First-principles data

compound & space group & system & method & result \\
\hline
monoclinic ordered Ge0.5Si2.5N4 & Pm & under uniaxial strain of -2.25% in the [001] direction, other dimensions fixed & PBE & mean distance to the nearest neighbour 1.735 Å; shortest distance from Ge to its first shell of neighbours 1.798 Å; longest distance from Ge to its first shell of neighbours 1.835 Å \\
monoclinic Y2AlBN4 & Cm & at 10 GPa & PBE0@PBE & calculated band gap 3.74 eV \\